DFT results

trigonal Mg2Rh3Zr (P-3m1) | r²SCAN | Mg–Rh nearest-neighbor distance 2.67 Å | Zr–Rh nearest-neighbor distance 2.71 Å
Dy2Au2In (P4/mbm) | r²SCAN | dip position in the reflection spectrum 530 nm | reflectivity at the dip wavelength 45 %